Computed values

- InAlO3 (space group Pm-3m): DFT-PBEsol bulk modulus 195 GPa
- AlB2N3 (space group Cmc21): DFT-PBEsol bulk modulus 292 GPa
- Ge₃Ni₃PtSi (space group Pm): DFT-PBE bulk modulus 136 GPa
- CdCl2-type Br₂Cd: SevenNet-0+D3(BJ) (machine-learned potential) bulk modulus 19 GPa
- Ag₂H₆O₁₀SSe (space group P1): DFT-r2SCAN bulk modulus 32 GPa
- PdSi₂Zr (space group Pmc2₁): PET-MAD-S 1.6 (machine-learned potential) bulk modulus 130 GPa
- LiSScTe (space group Pmm2): DFT-PBEsol bulk modulus 55 GPa
- ordered Sc₀.₂₅Ga₀.₅Al₀.₂₅N (space group Pm): PET-OMAD-S (machine-learned potential) bulk modulus 171 GPa